| formula | space group | case | method | remark | valence band maximum below the vacuum level [eV] |
|---|---|---|---|---|---|
| Rb2MgCl2I2 | I4/mmm | (100) surface, 10.2 Å film | r2SCAN | - | 5.66 |
| monoclinic SbSe2 | C2/m | nanosheet, thickness of 4 layers | r²SCAN+D4 | - | 4.95 |
| monoclinic SbSeCl | C2/m | nanosheet, 1L | HISS | - | 6.74 |
| orthorhombic BaYb2NiO5 | Immm | (100)-oriented surface, 3.7 Å thick film | PBEsol+SOC | 4f levels left out | 3.71 |
| ZrS2 | - | (001) film, about 13 Å thick, with Te for the outermost S | HISS+SOC | doubtful: the k-points may have missed a band edge, or a crossing of bands | 5.16 |
| tetragonal Pb3SnSe4 | I4/mmm | (100)-oriented surface, 12.1 Å thick film | r²SCAN+rVV10 | - | 4.28 |
| rhombohedral RbNbCl6 | R-3 | (11-20)-oriented surface, 9.4 Å thick film | PBEsol | - | 7.45 |
| monoclinic Rb2CdZn2S4 | C2/m | (010)-oriented surface, 3.9 Å thick film | HSE06 | - | 5.13 |
| RbCl2F | Cm | (010) surface, 6.9 Å film | GAM | - | 6.10 |
| orthorhombic SrMg2CrN4 | Pmn21 | (110)-oriented surface, 8.8 Å thick film | MS-PBEl | - | 2.59 |
| ThS2 | Fm-3m | (110) surface, 11.7 Å film | r2SCAN | - | 4.92 |
| orthorhombic RaAg2SnS4 | I222 | (010)-oriented surface, 14.5 Å thick film | HSE06 | - | 6.04 |
| orthorhombic CaPb4S5 | Immm | (010)-oriented surface, 8.8 Å thick film | SG4 | - | 4.17 |
| rhombohedral CdHgO2 | R-3m | (11-20)-oriented surface, 7.0 Å thick film | PBEsol | - | 5.54 |
| PtS2 | P63mc | sheet, 4 layers | HSE06+D3(BJ) | doubtful | 6.47 |
| rhombohedral scandium(III) selenide | R-3m | nanosheet, thickness of 2 layers | vdW-DF | - | 6.36 |